First-principles data

r2SCAN meta-GGA gives GaCu3Pd12 (P4/mmm, tetragonal) a bare plasma frequency ωpl of 5.17 eV, a Fermi velocity vF (rms) of 3.68 ×10⁵ m/s, a ρ0 × λ of 8.21 ×10⁻¹⁶ Ω m², a smallest principal plasma frequency of 5.10 eV, a highest plasma frequency ωp in any direction of 5.20 eV and a product of bulk resistivity and mean free path (ρ0λ) along the optimal axis of 8.06 ×10⁻¹⁶ Ω m².
r2SCAN meta-GGA gives Ru6CaP4 (P-6m2, hexagonal) a bare plasma frequency ωpl of 3.27 eV, a Fermi velocity vF (rms) of 3.82 ×10⁵ m/s, a ρ0 × λ of 18.7 ×10⁻¹⁶ Ω m², a smallest principal plasma frequency of 2.76 eV, a highest plasma frequency ωp in any direction of 4.11 eV and a product of bulk resistivity and mean free path (ρ0λ) along the optimal axis of 11.4 ×10⁻¹⁶ Ω m².
r2SCAN meta-GGA predicts that NiSmSi2 (Cmcm, orthorhombic) has a bare plasma frequency ωpl of 4.67 eV, a Fermi velocity vF (rms) of 6.03 ×10⁵ m/s, a ρ0 × λ of 14.6 ×10⁻¹⁶ Ω m², a smallest principal plasma frequency of 3.71 eV, a highest plasma frequency ωp in any direction of 5.19 eV and a product of bulk resistivity and mean free path (ρ0λ) along the optimal axis of 12.3 ×10⁻¹⁶ Ω m².
r2SCAN meta-GGA gives Cu2AsS3 (Cc, monoclinic) a bare plasma frequency ωpl of 1.87 eV, a Fermi velocity vF (rms) of 1.96 ×10⁵ m/s, a ρ0 × λ of 29.7 ×10⁻¹⁶ Ω m², a smallest principal plasma frequency of 1.73 eV, a highest plasma frequency ωp in any direction of 2.06 eV and a product of bulk resistivity and mean free path (ρ0λ) along the optimal axis of 25.6 ×10⁻¹⁶ Ω m².
r2SCAN meta-GGA gives HoCoGa5 (P4/mmm) a bare plasma frequency ωpl of 4.80 eV, a Fermi velocity vF (rms) of 7.59 ×10⁵ m/s, a ρ0 × λ of 16.7 ×10⁻¹⁶ Ω m², a smallest principal plasma frequency of 3.62 eV, a highest plasma frequency ωp in any direction of 5.30 eV and a product of bulk resistivity and mean free path (ρ0λ) along the optimal axis of 13.8 ×10⁻¹⁶ Ω m².
r2SCAN meta-GGA gives Pt2SrSb2 (I4/mmm, tetragonal) a bare plasma frequency ωpl of 4.91 eV, a Fermi velocity vF (rms) of 7.82 ×10⁵ m/s, a ρ0 × λ of 16.3 ×10⁻¹⁶ Ω m², a smallest principal plasma frequency of 4.82 eV, a highest plasma frequency ωp in any direction of 5.07 eV and a product of bulk resistivity and mean free path (ρ0λ) along the optimal axis of 15.6 ×10⁻¹⁶ Ω m².
r2SCAN meta-GGA gives Zr2NpK3S6 (C2/m, monoclinic) a bare plasma frequency ωpl of 1.46 eV, a Fermi velocity vF (rms) of 3.25 ×10⁵ m/s, a ρ0 × λ of 77.4 ×10⁻¹⁶ Ω m², a smallest principal plasma frequency of 0.56 eV, a highest plasma frequency ωp in any direction of 2.39 eV and a product of bulk resistivity and mean free path (ρ0λ) along the optimal axis of 29.3 ×10⁻¹⁶ Ω m².
r2SCAN meta-GGA gives Ir2LaSi4 (Pnma, orthorhombic) a bare plasma frequency ωpl of 3.02 eV, a Fermi velocity vF (rms) of 5.46 ×10⁵ m/s, a ρ0 × λ of 30.3 ×10⁻¹⁶ Ω m², a smallest principal plasma frequency of 1.64 eV, a highest plasma frequency ωp in any direction of 4.50 eV and a product of bulk resistivity and mean free path (ρ0λ) along the optimal axis of 14.0 ×10⁻¹⁶ Ω m².
r2SCAN+U gives MnNbO4 (I-4m2) a bare plasma frequency ωpl of 0.27 eV, a Fermi velocity vF (rms) of 1.40 ×10⁵ m/s, a smallest principal plasma frequency of 0.18 eV, a highest plasma frequency ωp in any direction of 0.31 eV and a transport spin polarization Pt of 100 %.
r2SCAN meta-GGA predicts that Al2Cu2PdFeHf2 (P-4m2, tetragonal) has a bare plasma frequency ωpl of 3.92 eV, a Fermi velocity vF (rms) of 4.19 ×10⁵ m/s, a ρ0 × λ of 14.6 ×10⁻¹⁶ Ω m², a smallest principal plasma frequency of 3.89 eV, a highest plasma frequency ωp in any direction of 3.94 eV and a product of bulk resistivity and mean free path (ρ0λ) along the optimal axis of 14.5 ×10⁻¹⁶ Ω m².
r2SCAN meta-GGA gives Pt2Sb (C2/m) a bare plasma frequency ωpl of 5.40 eV, a Fermi velocity vF (rms) of 6.56 ×10⁵ m/s, a ρ0 × λ of 12.3 ×10⁻¹⁶ Ω m², a smallest principal plasma frequency of 3.88 eV, a highest plasma frequency ωp in any direction of 6.10 eV and a product of bulk resistivity and mean free path (ρ0λ) along the optimal axis of 9.87 ×10⁻¹⁶ Ω m².
r2SCAN meta-GGA predicts that Ba2Zn3Al5 (Ibam) has a bare plasma frequency ωpl of 4.29 eV, a Fermi velocity vF (rms) of 6.19 ×10⁵ m/s, a ρ0 × λ of 17.8 ×10⁻¹⁶ Ω m², a smallest principal plasma frequency of 3.85 eV, a highest plasma frequency ωp in any direction of 4.62 eV and a product of bulk resistivity and mean free path (ρ0λ) along the optimal axis of 15.5 ×10⁻¹⁶ Ω m².
r2SCAN meta-GGA gives GaZn4Sr5 (P4/mmm, tetragonal) a bare plasma frequency ωpl of 4.41 eV, a Fermi velocity vF (rms) of 5.79 ×10⁵ m/s, a ρ0 × λ of 16.5 ×10⁻¹⁶ Ω m², a smallest principal plasma frequency of 4.02 eV, a highest plasma frequency ωp in any direction of 4.60 eV and a product of bulk resistivity and mean free path (ρ0λ) along the optimal axis of 14.4 ×10⁻¹⁶ Ω m².
r2SCAN meta-GGA predicts that Ni2TbSb2 (P4/nmm, tetragonal) has a bare plasma frequency ωpl of 3.84 eV, a Fermi velocity vF (rms) of 5.38 ×10⁵ m/s, a ρ0 × λ of 19.2 ×10⁻¹⁶ Ω m², a smallest principal plasma frequency of 3.36 eV, a highest plasma frequency ωp in any direction of 4.05 eV and a product of bulk resistivity and mean free path (ρ0λ) along the optimal axis of 16.6 ×10⁻¹⁶ Ω m².
r2SCAN meta-GGA predicts that Au2Ag3Sr3 (Cmcm, orthorhombic) has a bare plasma frequency ωpl of 3.25 eV, a Fermi velocity vF (rms) of 5.49 ×10⁵ m/s, a ρ0 × λ of 27.5 ×10⁻¹⁶ Ω m², a smallest principal plasma frequency of 2.76 eV, a highest plasma frequency ωp in any direction of 3.47 eV and a product of bulk resistivity and mean free path (ρ0λ) along the optimal axis of 23.0 ×10⁻¹⁶ Ω m².
r2SCAN meta-GGA predicts that Ag5Pd3 (Cmmm, orthorhombic) has a bare plasma frequency ωpl of 6.70 eV, a Fermi velocity vF (rms) of 10.2 ×10⁵ m/s, a ρ0 × λ of 11.4 ×10⁻¹⁶ Ω m², a smallest principal plasma frequency of 6.67 eV, a highest plasma frequency ωp in any direction of 6.73 eV and a product of bulk resistivity and mean free path (ρ0λ) along the optimal axis of 11.0 ×10⁻¹⁶ Ω m².
r2SCAN+rVV10 predicts that PdLa6Te5 (C2/m, monoclinic) has a bare plasma frequency ωpl of 1.56 eV, a Fermi velocity vF (rms) of 2.48 ×10⁵ m/s, a ρ0 × λ of 54.0 ×10⁻¹⁶ Ω m², a smallest principal plasma frequency of 1.43 eV, a highest plasma frequency ωp in any direction of 1.67 eV and a product of bulk resistivity and mean free path (ρ0λ) along the optimal axis of 48.0 ×10⁻¹⁶ Ω m².
r2SCAN+U predicts that CoCrGeO6 (P42nm) has a bare plasma frequency ωpl of 0.52 eV, a Fermi velocity vF (rms) of 1.22 ×10⁵ m/s, a ρ0 × λ of 234 ×10⁻¹⁶ Ω m², a smallest principal plasma frequency of 0.34 eV, a highest plasma frequency ωp in any direction of 0.59 eV and a product of bulk resistivity and mean free path (ρ0λ) along the optimal axis of 182 ×10⁻¹⁶ Ω m².
r2SCAN meta-GGA gives HfSc5 (C2/m, monoclinic) a bare plasma frequency ωpl of 2.03 eV, a Fermi velocity vF (rms) of 1.74 ×10⁵ m/s, a ρ0 × λ of 22.9 ×10⁻¹⁶ Ω m², a smallest principal plasma frequency of 1.86 eV, a highest plasma frequency ωp in any direction of 2.17 eV and a product of bulk resistivity and mean free path (ρ0λ) along the optimal axis of 20.5 ×10⁻¹⁶ Ω m².
r2SCAN meta-GGA predicts that ZnAg4 (I4/m, tetragonal) has a bare plasma frequency ωpl of 9.09 eV, a Fermi velocity vF (rms) of 14.2 ×10⁵ m/s, a ρ0 × λ of 8.58 ×10⁻¹⁶ Ω m², a smallest principal plasma frequency of 9.04 eV, a highest plasma frequency ωp in any direction of 9.11 eV and a product of bulk resistivity and mean free path (ρ0λ) along the optimal axis of 8.58 ×10⁻¹⁶ Ω m².
r2SCAN meta-GGA gives Yb-123 (Cu3YbBa2O7) a bare plasma frequency ωpl of 2.19 eV, a Fermi velocity vF (rms) of 3.47 ×10⁵ m/s, a ρ0 × λ of 37.5 ×10⁻¹⁶ Ω m², a smallest principal plasma frequency of 0.41 eV, a highest plasma frequency ωp in any direction of 3.28 eV and a product of bulk resistivity and mean free path (ρ0λ) along the optimal axis of 17.7 ×10⁻¹⁶ Ω m².
r2SCAN meta-GGA predicts that Ga3PdNi4Y2 (P-4m2, tetragonal) has a bare plasma frequency ωpl of 4.04 eV, a Fermi velocity vF (rms) of 4.70 ×10⁵ m/s, a ρ0 × λ of 15.0 ×10⁻¹⁶ Ω m², a smallest principal plasma frequency of 3.10 eV, a highest plasma frequency ωp in any direction of 4.44 eV and a product of bulk resistivity and mean free path (ρ0λ) along the optimal axis of 12.5 ×10⁻¹⁶ Ω m².
r2SCAN+rVV10 gives IrSn3S8 (C2/m, monoclinic) a bare plasma frequency ωpl of 1.62 eV, a Fermi velocity vF (rms) of 2.31 ×10⁵ m/s, a ρ0 × λ of 46.3 ×10⁻¹⁶ Ω m², a smallest principal plasma frequency of 1.13 eV, a highest plasma frequency ωp in any direction of 2.13 eV and a product of bulk resistivity and mean free path (ρ0λ) along the optimal axis of 30.3 ×10⁻¹⁶ Ω m².
r2SCAN+rVV10 predicts that La3CaP4 (Pm-3m, cubic) has a bare plasma frequency ωpl of 2.89 eV, a Fermi velocity vF (rms) of 3.55 ×10⁵ m/s and a ρ0 × λ of 21.5 ×10⁻¹⁶ Ω m².
r2SCAN meta-GGA predicts that Ag2NbZrGe4 (P4mm, tetragonal) has a bare plasma frequency ωpl of 3.18 eV, a Fermi velocity vF (rms) of 5.20 ×10⁵ m/s, a ρ0 × λ of 27.5 ×10⁻¹⁶ Ω m², a smallest principal plasma frequency of 2.16 eV, a highest plasma frequency ωp in any direction of 3.58 eV and a product of bulk resistivity and mean free path (ρ0λ) along the optimal axis of 21.9 ×10⁻¹⁶ Ω m².
r2SCAN meta-GGA gives Ga2Ti4CN (P-3m1, trigonal) a bare plasma frequency ωpl of 3.24 eV, a Fermi velocity vF (rms) of 3.36 ×10⁵ m/s, a ρ0 × λ of 18.4 ×10⁻¹⁶ Ω m², a smallest principal plasma frequency of 2.67 eV, a highest plasma frequency ωp in any direction of 3.49 eV and a product of bulk resistivity and mean free path (ρ0λ) along the optimal axis of 15.9 ×10⁻¹⁶ Ω m².
r2SCAN meta-GGA predicts that InCu (Cmcm, orthorhombic) has a bare plasma frequency ωpl of 8.53 eV, a Fermi velocity vF (rms) of 12.5 ×10⁵ m/s, a ρ0 × λ of 8.75 ×10⁻¹⁶ Ω m², a smallest principal plasma frequency of 8.05 eV, a highest plasma frequency ωp in any direction of 8.82 eV and a product of bulk resistivity and mean free path (ρ0λ) along the optimal axis of 8.13 ×10⁻¹⁶ Ω m².
r2SCAN meta-GGA gives W4Nb5 (I4/mmm, tetragonal) a bare plasma frequency ωpl of 6.42 eV, a Fermi velocity vF (rms) of 6.28 ×10⁵ m/s, a ρ0 × λ of 8.05 ×10⁻¹⁶ Ω m², a smallest principal plasma frequency of 5.86 eV, a highest plasma frequency ωp in any direction of 7.40 eV and a product of bulk resistivity and mean free path (ρ0λ) along the optimal axis of 6.12 ×10⁻¹⁶ Ω m².
r2SCAN meta-GGA predicts that In2Zn3La2 (C2/m, monoclinic) has a bare plasma frequency ωpl of 3.65 eV, a Fermi velocity vF (rms) of 4.88 ×10⁵ m/s, a ρ0 × λ of 19.4 ×10⁻¹⁶ Ω m², a smallest principal plasma frequency of 3.31 eV, a highest plasma frequency ωp in any direction of 3.93 eV and a product of bulk resistivity and mean free path (ρ0λ) along the optimal axis of 17.3 ×10⁻¹⁶ Ω m².
r2SCAN meta-GGA predicts that InZr3 (Pm-3m, cubic) has a bare plasma frequency ωpl of 3.81 eV, a Fermi velocity vF (rms) of 4.28 ×10⁵ m/s and a ρ0 × λ of 14.8 ×10⁻¹⁶ Ω m².
r2SCAN meta-GGA gives Ir5TaTi6 (Immm, orthorhombic) a bare plasma frequency ωpl of 3.90 eV, a Fermi velocity vF (rms) of 4.45 ×10⁵ m/s, a ρ0 × λ of 14.8 ×10⁻¹⁶ Ω m², a smallest principal plasma frequency of 2.95 eV, a highest plasma frequency ωp in any direction of 5.27 eV and a product of bulk resistivity and mean free path (ρ0λ) along the optimal axis of 8.18 ×10⁻¹⁶ Ω m².
r2SCAN meta-GGA gives AlAg3 (R3, rhombohedral) a bare plasma frequency ωpl of 3.53 eV, a Fermi velocity vF (rms) of 7.11 ×10⁵ m/s, a ρ0 × λ of 29.1 ×10⁻¹⁶ Ω m², a smallest principal plasma frequency of 3.52 eV, a highest plasma frequency ωp in any direction of 3.53 eV and a product of bulk resistivity and mean free path (ρ0λ) along the optimal axis of 29.1 ×10⁻¹⁶ Ω m².